We ran DFT-LDA on InMg2AgO4 (#121) and found that its computed smallest direct gap is 0.513 eV.